Calculated properties

According to optB88-vdW, tetragonal Li₂LaAlO₄ [I4̄2m] has a second-order elastic constant C13 of 78.43 GPa, a second-order elastic constant C33 of 139.0 GPa, a second-order elastic constant C44 of 50.39 GPa, a ν_VRH of 0.299, a polycrystalline longitudinal sound velocity of 6.514 km s⁻¹ and a transverse elastic wave velocity in the polycrystal of 3.488 km s⁻¹.
At the DFT-PBEsol level, rhombohedral Cs₃Rb₂LiSb₂ [R3̄m] shows a second-order elastic constant C13 of 2.51 GPa, a second-order elastic constant C33 of 28.95 GPa, a second-order elastic constant C44 of 3.22 GPa, a ν_VRH of 0.292, a polycrystalline longitudinal sound velocity of 2.221 km s⁻¹ and a transverse elastic wave velocity in the polycrystal of 1.204 km s⁻¹.